DFT results

Q: What does GGA-PBEsol give for Mg replacing Na (site 1 of 3) in Na2 Se3 Zr1 [C2/m] (sublattice concentration 1/12) (remark: doubtful)?
A: The net spin moment of the cell is 0.240 μB and the largest spin moment on one atom is 0.030 μB.